1. tetragonal YCo2Ga2 intermetallic in I4/mmm, tetragonal: PBEsol softest optical mode frequency at q = 0 (negative if unstable) 111.4 cm-1
2. CaIn2Ir4Sn4 in I-42m: HSE06 (remark: doubtful: the gap is so narrow that the bands may be crossed or inverted) calculated E_gap 0.1 eV
3. Hf2ZrC2N in P-3m1, neutral N-on-C antisite, 24-atom cell: r²SCAN+SOC density of electronic states g(E) within roughly 0.4 eV on either side of the Fermi level 0.180 states/eV per atom
4. MgCu2In in Fm-3m, (110) surface, 4.4 Å film: r²SCAN+SOC (remark: doubtful) vacuum work function 4.0 eV